Computed values

| crystal | space group | method | mean linear CTE at 300 K [×10⁻⁶ K⁻¹] | mean α_L (300–1000 K) [×10⁻⁶ K⁻¹] | fully quasi-harmonic thermal expansion coefficient at 300 K [×10⁻⁶ K⁻¹] | electronic component α_e of the coefficient of thermal expansion [×10⁻⁶ K⁻¹] | mode-averaged Grüneisen parameter ⟨γ⟩ at T = 300 K | (∂P/∂T)_V at 300 K [MPa/K] |
|---|---|---|---|---|---|---|---|---|
| VGe2 | P6222 | DFT (r2SCAN) | 12.1 | 12.7 | 13.0 | -0.1 | 1.87 | 5.0 |